## pristine Cu(100), ordered monolayer of the thiol C10H5F17S (R-SH → RS* + ½ H2, R = 1H,1H,2H,2H-perfluorodecyl), 2.25 × 10¹⁴ molecules/cm², 1 per cell
BEEF-vdW on rev-vdW-DF2 geometries results
remark: not checked against measurements; without the metal adatoms that real thiolates bind
reaction energy per molecule (from the uncoated surface and the gas, negative if favourable): -1.82 eV

## Al2O3(0001) (α phase, clean surface), ordered monolayer of the sulfonic acid C4H10O3S (R-SO3H → RSO3* + H*, R = butyl, H* on a surface anion), 5.11 × 10¹⁴ molecules/cm², 1 per cell
rev-vdW-DF2 results
remark: not checked against measurements
reaction energy per molecule (from the uncoated surface and the gas, negative if favourable): -2.64 eV
reaction energy per area (from the uncoated surface and the gas, negative if favourable): -13.5 eV/nm²

## pristine Mo(110), ordered monolayer of the phosphonic acid C18H39O3P (R-PO(OH)2 → RPO3* + H2, R = octadecyl), 3.58 × 10¹⁴ molecules/cm², 1 per cell
BEEF-vdW on rev-vdW-DF2 geometries results
remark: not checked against measurements
reaction energy per molecule (from the uncoated surface and the gas, negative if favourable): -4.17 eV
work function of the uncoated surface: 4.79 eV

## clean monoclinic HfO2(-111), ordered monolayer of the alcohol C18H38O (R-OH → RO* + H*, R = octadecyl, H* on a surface anion), 2.29 × 10¹⁴ molecules/cm², 1 per cell
r2SCAN+rVV10 on rev-vdW-DF2 geometries results
remark: not checked against measurements
reaction energy per molecule (from the uncoated surface and the gas, negative if favourable): -3.19 eV

## pristine Ru(0001), ordered monolayer of the phosphonic acid C6H7O3P (R-PO(OH)2 → RPO3H* + ½ H2, R = phenyl), 4.54 × 10¹⁴ molecules/cm², 2 per cell
BEEF-vdW on rev-vdW-DF2 geometries results
remark: not checked against measurements
reaction energy per molecule (from the uncoated surface and the gas, negative if favourable): -1.67 eV
work function of the uncoated surface: 5.23 eV

## pristine W(110), ordered monolayer of the alkyne C8H6 (R-C≡CH → RCC* + ½ H2, R = phenyl), 4.04 × 10¹⁴ molecules/cm², 2 per cell
r2SCAN+rVV10 on rev-vdW-DF2 geometries results
remark: not checked against measurements
reaction energy per molecule (from the uncoated surface and the gas, negative if favourable): -4.40 eV
work function of the uncoated surface: 5.02 eV